1. bulk tetragonal BaTiO3 (space group P4mm), at -3% biaxial strain in its (001) plane: r2SCAN+rVV10 (remark: not checked against measurements) spontaneous polarization normal to (001) 52.2 μC/cm²